Simulation summary

diamond cubic Si in #227, B at an interstitial site (B_i), charge 0, spin 1/2, about Cs symmetry, nucleus: Si with 4 Si at 2.34 to 2.35 Å, 3.48 Å from the atom with the most spin, mean of 2 alike by r²SCAN on HSE06 geometries (remark: this charge is never the stable one; the isotropic part lacks core polarization) -> ²⁹Si a_iso -26.7 MHz, ²⁹Si anisotropic hyperfine parameter b (with A∥ = a + 2b) -3.11 MHz
β-Si3N4 in P63/m, Si on N's site, charge +2, spin 1/2, on the N site with 3 Si at a mean 1.73 Å, about C1 symmetry, nucleus: Si with 3 N at 1.70 to 1.72 Å and 1 Si at 2.22 Å, 2.22 Å from the atom with the most spin by HSE06 hybrid DFT (remark: the isotropic part lacks core polarization) -> ²⁹Si a_iso -19.8 MHz, ²⁹Si anisotropic hyperfine parameter b (with A∥ = a + 2b) -5.17 MHz
4H-SiC, H–H complex (H_i–H_i), 4H polytype, charge -1, spin 1/2, about C1 symmetry, nucleus: Si with 4 C at 1.89 to 1.90 Å and 1 H at 1.95 Å, 1.95 Å from the atom with the most spin by PBEsol on HSE06 geometries (remark: this charge is never the stable one; the isotropic part lacks core polarization) -> ²⁹Si a_iso -35.9 MHz, ²⁹Si anisotropic hyperfine parameter b (with A∥ = a + 2b) -0.40 MHz